First-principles data

[PET-MAD-S 1.6+D3(BJ) (machine-learned potential)] InGa3P4 (Pmm2): mean atomic volume = 21.2 Å³ per atom